{"formula": "m-O₂Zr", "case": "Mg-for-Zr substitution next to a F-for-O substitution, charge -1, on the O site with 3 Zr at 2.05 to 2.16 Å, atom: Mg with 6 O at 2.02 to 2.51 Å and 1 F at 2.17 Å, part of the defect", "xc": "r²SCAN", "QTAIM atomic charge of Mg in the ground state [e]": 1.72}